Within M08-SO, the rubidium magnesium bismuth chloride RbMgBiCl₆ [P312, No. 149] is found to have a calculated largest energy gap near the Fermi level of 7.262 eV and a calculated energy of the lowest unoccupied state relative to the highest occupied state of 7.262 eV.